crystal	space group	functional	result
RaCr2O6	Cmcm	r2SCAN+U	density 5.25 g/cm³; energy above competing phases 84 meV/atom
TlFeMo2O8	P-3, #147	r2SCAN+U	density 4.74 g/cm³; energy above competing phases 7 meV/atom
YSc3S6	P21/m, #11	r2SCAN+rVV10	density 3.43 g/cm³; energy above competing phases 14 meV/atom; cohesive energy 5.79 eV/atom
Ti2WO6	P-31m, #162	r2SCAN+U	density 6.49 g/cm³; energy above competing phases 56 meV/atom
Na3Nb4O12	P1	DFT (r2SCAN)	density 4.37 g/cm³; energy above competing phases 81 meV/atom
ScGaN2	Pmc21	DFT (r2SCAN)	density 4.63 g/cm³; energy above competing phases 200 meV/atom; cohesive energy 5.33 eV/atom
Sr2Cu2ZrS5	C2/m, #12	r2SCAN+rVV10	density 4.52 g/cm³; energy above competing phases -42 meV/atom; cohesive energy 5.02 eV/atom
Ti2Ga3	P4/m	DFT (r2SCAN)	density 6.54 g/cm³; energy above competing phases -6 meV/atom; cohesive energy 4.08 eV/atom; states at Fermi level 0.52 per eV per atom
TiZn2Al	P4/mmm, #123	DFT (r2SCAN)	density 5.79 g/cm³; energy above competing phases -13 meV/atom; cohesive energy 3.16 eV/atom; states at Fermi level 0.35 per eV per atom
YFe4Al	F-43m	DFT (r2SCAN)	density 6.26 g/cm³; energy above competing phases 137 meV/atom; cohesive energy 4.42 eV/atom; states at Fermi level 1.06 per eV per atom
Sr2Cu(PO4)2	C2/m, #12	r2SCAN+U	density 3.85 g/cm³; energy above competing phases -9 meV/atom
ScHf	P-6m2, #187	DFT (r2SCAN)	density 8.02 g/cm³; energy above competing phases 43 meV/atom; cohesive energy 5.18 eV/atom; states at Fermi level 1.36 per eV per atom